Ti2HfBa3O9 in P4/mmm / GGA-PBEsol / a-axis length 4.057 Å / c-axis lattice parameter 12.07 Å / mass density 6.938 g/cm^3 / nearest-neighbor distance averaged over all atoms 2.163 Å / shortest bond length from Ti to its first coordination sphere 1.951 Å / distance from titanium to the furthest atom in its first coordination sphere 2.028 Å
Ga3PtSm in I-4m2 / GGA-PBE / volume per atom 19.7 A^3/atom
ordered Sc0.5In0.25Al0.25N in P4/mmm, -1.5% uniaxial strain along [001] / GGA-PBEsol / ⟨ε⊥⟩ 0.389 %
rock-salt AgBr in Fm-3m / WC / theoretical minimum direct energy gap 2.531 eV [measured: AgBr (phase not stated): smallest direct gap 4.44 eV (4.2 K, exciton peak plus binding energy, optical absorption)]
ordered In0.5Ga0.5Sb in P3m1 / PET-OMat-S (machine-learned potential) / elastic stiffness coefficient c44 17.80 GPa
MgCd2Zn3O6 in P3m1, -1% biaxial strain in the (0001) plane / PBE+D3(BJ) (remark: doubtful: the gap is so narrow that the bands may be inverted) / directional harmonic mean hole mass ⟨1/mh*⟩⁻¹ 0.455 m_0
Mo2VS6, ultrathin sheet / GGA-PBEsol / work function Φ 5.60 eV
ordered In2Si0.5Ge1.5O7 in R-3m, -2% uniaxial strain along [1-100] / r²SCAN / electron effective mass m* 0.22 m_0
Sr2CsAsCl2 in P-6m2 / GGA-PBEsol / heat of formation -1.70 eV/atom
CoIr in P4/mmm / GGA-PBE / net magnetization 0.54 μ_B/atom
Al2NiCo in P4/mmm, at 12 GPa / MACE-MPA-0 (machine-learned potential) / lowest zone-centre optic mode frequency (negative when imaginary) 189.3 cm-1
ZrHf2SSe5 in P3m1, +0.5% biaxial strain in the (0001) plane / PBE+D3(BJ) / perpendicular strain ε⊥ along the (0001) normal -0.205 %
Al3SbAs2 in P3m1 / RPBE / electron effective mass m* 0.11 m_0
Ge7C in Cm / GFN1-xTB (tight binding) / mean density of states in a window of roughly ±0.2 eV centred on EF 0.150 states/eV per atom
Al2NBr in P-6m2, on the lattice of Ga2NBr / rVV10 / mean density of states in a window of roughly ±0.2 eV centred on EF 0.055 states/eV per atom
6H-ZnS, -3% biaxial strain in the (0001) plane / GGA-PBE / a-axis length 3.730 Å / c-axis lattice parameter 19.22 Å / mass density 4.193 g/cm^3 / nearest-neighbor distance averaged over all atoms 2.319 Å / shortest bond length from Zn to its first coordination sphere 2.318 Å / distance from zinc to the furthest atom in its first coordination sphere 2.345 Å [measured: unstrained ZnS (6H, P63mc): a = 3.82, c = 18.71 Å, density 4.099 g/cm³]
C in Fd-3m, at 6 GPa / GGA-PBEsol / static relative permittivity 5.8 [measured: C (cubic, Fd-3m) at ambient pressure: static permittivity 5.7]
LiAlC in P63/mmc / GGA-PBE / lowest zone-centre optic mode frequency (negative when imaginary) -106.2 cm-1 / average electronic part of the relative permittivity 9.747 / isotropically averaged refractive index n(λ → ∞) 3.122
zinc-blende BiGa / r2SCAN+rVV10 / mean density of states in a window of roughly ±0.2 eV centred on EF 0.067 states/eV per atom
ordered Mg0.5Cd0.5S in P3m1, on the lattice of MgCdSe2 / GGA-PBE (remark: without LO-TO splitting) / maximum zone-center phonon frequency (no LO-TO splitting) 243 cm-1
Ga2PAs in P3m1 / r2SCAN+D3(BJ) / volume per atom 21.2 A^3/atom
GaAlAsBi in R3m, +1% biaxial strain in the (11-20) plane / LDA / volume per atom 26.8 A^3/atom
TiTaSi2 in Cmmm, -3% biaxial strain in the (001) plane, other dimensions held / r²SCAN / mean density of states in a window of roughly ±0.2 eV centred on EF 0.452 states/eV per atom
Mo2WN3 in P-3m1 / LDA / mean density of states in a window of roughly ±0.4 eV centred on EF 0.452 states/eV per atom